Calculated properties

We ran r2SCAN on Mn2Ru3Zn (P-3m1) (remark: doubtful) and found that its density of states within about 0.4 eV of the Fermi level is 0.698 states/eV per atom, its spin polarisation near the Fermi level is 38.16 % and its largest spin moment on one atom is 3.415 μB.
We ran HSE06 on orthorhombic ordered BaMg0.25Zn0.75Ge (Imm2, #44) and found that its density of states within about 0.4 eV of the Fermi level is 0.169 states/eV per atom.
When Pd9NiAg2 (P4/mmm) is calculated with WC, the density of states within about 0.4 eV of the Fermi level is 1.262 states/eV per atom and the spin polarisation near the Fermi level is -20.30 %.
When GaAl2N2As (P3m1) is calculated with PBEsol, the density of states within about 0.4 eV of the Fermi level is 0.152 states/eV per atom.
When trigonal TiWS2Se2 (P-3m1, #164) (+0.5% biaxial strain in the (0001) plane) is calculated with OFR2, the density of states within about 0.4 eV of the Fermi level is 0.263 states/eV per atom.
We ran MS-PBEl on tetragonal LaPdMnGe2 (I-4m2, #119) (spins up-up-down) and found that its density of states within about 0.4 eV of the Fermi level is 0.412 states/eV per atom, its spin polarisation near the Fermi level is 1.52 % and its largest spin moment on one atom is 3.698 μB.
When rhombohedral ZnNiO2 (R3m, #160) (spins up-up-down-down) is calculated with PBEsol, the density of states within about 0.4 eV of the Fermi level is 0.725 states/eV per atom and the largest spin moment on one atom is 1.231 μB.
When Co2Cu5Ni5 (C2/m) (+1.5% biaxial strain in the (001) plane, other dimensions held) is calculated with HSE06 (remark: doubtful: the average over energy may be far from the value at the Fermi level itself, and can even change the other way), the density of states within about 0.4 eV of the Fermi level is 0.271 states/eV per atom.